formula & symmetry & system & theory & remark & result \\
\hline
tetragonal MgRu$_2$Al$_3$ & P4/mmm & - & r2SCAN & - & ρλ figure of merit for c-axis transport 29.17 10⁻¹⁶ Ω m² \\
tetragonal ordered TaNbGe$_{0.5}$Si$_{0.5}$ & P4mm & - & PBEsol & - & ρλ figure of merit for c-axis transport 21.29 10⁻¹⁶ Ω m² \\
tetragonal Ca$_3$Ag$_2$Al & P4/mmm & - & PBEsol & - & ρλ figure of merit for c-axis transport 15.30 10⁻¹⁶ Ω m² \\
hcp Zn & P63/mmc & - & PBEsol & - & ρλ figure of merit for c-axis transport 7.058 10⁻¹⁶ Ω m² \\
CuTaSn & P63/mmc & - & r2SCAN & - & ρλ figure of merit for c-axis transport 10.96 10⁻¹⁶ Ω m² \\
trigonal BaSi2 & P-3m1 & at 2 GPa & r2SCAN & - & ρλ figure of merit for c-axis transport 30.45 10⁻¹⁶ Ω m² \\
tetragonal Mg$_2$Ga & P4/nmm & - & r2SCAN & - & ρλ figure of merit for c-axis transport 22.61 10⁻¹⁶ Ω m² \\
tetragonal BaCuZnGa$_2$ & I$\bar{4}$m2 & in the BaAuZnGa$_2$ lattice & r2SCAN & - & ρλ figure of merit for c-axis transport 16.76 10⁻¹⁶ Ω m² \\
hexagonal BaLa & P$\bar{6}$m2 & in the BaSr lattice & BLYP & - & ρλ figure of merit for c-axis transport 17.02 10⁻¹⁶ Ω m² \\
Nb2Pd & P4/nmm & on the lattice of V2Pd & PBEsol & - & ρλ figure of merit for c-axis transport 9.697 10⁻¹⁶ Ω m² \\
hexagonal LaPt$_2$Zn$_3$ & P6/mmm & in the SrPt$_2$Zn$_3$ lattice & PBEsol & - & ρλ figure of merit for c-axis transport 6.778 10⁻¹⁶ Ω m² \\
RuO2 & P42/mnm & - & PBEsol & - & ρλ figure of merit for c-axis transport 11.15 10⁻¹⁶ Ω m² \\
tetragonal LaScPt$_2$Zn & I$\bar{4}$m2 & - & r2SCAN & - & ρλ figure of merit for c-axis transport 18.42 10⁻¹⁶ Ω m² \\
TiRhCuSi2 & I-4m2 & on the lattice of ZrRhCuSi2 & r2SCAN & - & ρλ figure of merit for c-axis transport 12.93 10⁻¹⁶ Ω m² \\
cubic V (vanadium) & Im$\bar{3}$m & under uniaxial strain of -0.75% in the [111] direction & AM05 & - & ρλ figure of merit for c-axis transport 3.400 10⁻¹⁶ Ω m²; strain energy E$_s$ 0.204 meV per atom; axial stress under uniaxial loading (tensile positive) -0.630 GPa \\
rhombohedral Ga$_2$NAs & R3m & P = 6 GPa & r2SCAN & doubtful: two programs disagree under PBEsol & ρλ figure of merit for c-axis transport 102.9 10⁻¹⁶ Ω m² \\
tetragonal WTaPd$_4$ & P4/mmm & - & r2SCAN & - & ρλ figure of merit for c-axis transport 12.60 10⁻¹⁶ Ω m² \\
tetragonal YRu$_2$Sb$_2$ & I4/mmm & - & r2SCAN & - & ρλ figure of merit for c-axis transport 12.87 10⁻¹⁶ Ω m² \\
trigonal MoSi$_2$C$_3$ & P3m1 & - & EV93 & - & ρλ figure of merit for c-axis transport 130.9 10⁻¹⁶ Ω m² \\
hexagonal SrCu$_3$Zn$_2$ & P6/mmm & - & r2SCAN & - & ρλ figure of merit for c-axis transport 7.190 10⁻¹⁶ Ω m² \\
tetragonal TiNiSi & P4/nmm & - & r2SCAN & - & ρλ figure of merit for c-axis transport 20.91 10⁻¹⁶ Ω m² \\
trigonal B$_3$N$_2$As & P3m1 & P = 6 GPa & PBEsol & - & ρλ figure of merit for c-axis transport 23.40 10⁻¹⁶ Ω m² \\
trigonal Lu$_3$TeS$_2$ & P$\bar{3}$m1 & - & r2SCAN & - & ρλ figure of merit for c-axis transport 20.26 10⁻¹⁶ Ω m² \\
Zn2Si & P-3m1 & - & r2SCAN & doubtful & ρλ figure of merit for c-axis transport 5.537 10⁻¹⁶ Ω m² \\